Calculated properties

With r²SCAN, we obtain for Sc2Mn3Ru intermetallic [C2/m] a DOS(EF) of 0.65 per eV per atom.
With r²SCAN, we obtain for Fe6AlSi [P4/mmm] an absorption cross section per unit volume of a small sphere in water from 400 to 700 nm of 15 μm²/μm³ and an absorption cross section per unit volume of a small sphere in water from 700 to 1350 nm of 3.6 μm²/μm³.
With r2SCAN+rVV10, we obtain for the bismuth gold selenide BiAuSe2 [R-3m] an effective mass of electrons of 0.23 m_0.
With r2SCAN+rVV10, we obtain for TiHSeBr [R3m] a mean atomic volume of 16.8 Å³ per atom.
Calculations on Y3Ni4Zn2 intermetallic [Amm2] with r²SCAN yield a DOS(EF) of 0.70 per eV per atom.
Calculations on Ru2Al9 [P21/c] with r²SCAN yield an absorption cross section per unit volume of a small sphere in water from 400 to 700 nm of 11 μm²/μm³ and an absorption cross section per unit volume of a small sphere in water from 700 to 1350 nm of 5.3 μm²/μm³.
Calculations on Sr2SnAsP [P2_1/m] with r2SCAN+rVV10 yield a convex hull distance ΔE_hull of 85 meV atom⁻¹, a cohesive energy of 3.77 eV/atom, a volumetric mass density of 4.38 g/cm^3 and a formation energy per atom including spin-orbit coupling of -0.980 eV/atom.
Calculations on LaNiPdGa [R3m] with r²SCAN yield a ħω_p (intraband, unscreened) of 5.00 eV, a minimum unscreened ħω_p over polarizations of 3.54 eV, a lowest bulk plasmon energy of 12.12 eV, a localized surface plasmon resonance quality factor −ε1/ε2 at 633 nm of 0.16, a fraction of incident sunlight absorbed by an opaque specimen of 39 % and a fraction of daylight transmitted by a 10-nm-thick film of 30 %.